DFT-PBEsol gives MgY3N [Pmmm] a bulk modulus B_0 of 62 GPa.
DFT-PBEsol gives BeZnGe2N4 [I-4] a bulk modulus B_0 of 191 GPa.
hybrid DFT (HSE06) predicts that CoIn2 [I4/mcm] (remark: doubtful) has a bulk modulus B_0 of 103 GPa.
rVV10 gives AlBiCl6 [P312] a bulk modulus B_0 of 15 GPa.
DFT-PBEsol predicts that GaIn4As3Bi2 [R3m] has a bulk modulus B_0 of 47 GPa.
DFT (r2SCAN) predicts that HgCdSeTe [I212121] has a bulk modulus B_0 of 45 GPa.
rVV10 gives Re2SSe3 [P-3m1] a bulk modulus B_0 of 48 GPa.
hybrid DFT (HSE06) predicts that RhCuAg4 [Pmmm] has a bulk modulus B_0 of 107 GPa.
PET-OMAD-S (machine-learned potential) gives Zr3SeS2 [R32] a bulk modulus B_0 of 135 GPa.
PET-OMAD-S (machine-learned potential) gives TaCuZn2 [P4/mmm] a bulk modulus B_0 of 143 GPa.
WC gives Sr2Pb [Fm-3m] a bulk modulus B_0 of 25 GPa.
PET-OMat-S (machine-learned potential) predicts that Cr5S4 [I4/m] (remark: not the ground state) has a bulk modulus B_0 of 64 GPa.
PET-MAD-S 1.6 (machine-learned potential) gives LaAlBr6 [Fm-3m] a bulk modulus B_0 of 34 GPa.
DFT (LDA) predicts that Sr2AuAs [R3m] has a bulk modulus B_0 of 41 GPa.
hybrid DFT (HSE06) predicts that Ni3ZnAl2 [P4/mmm] has a bulk modulus B_0 of 162 GPa.
DFT-PBEsol gives MgCdSi2As4 [I-4] a bulk modulus B_0 of 65 GPa.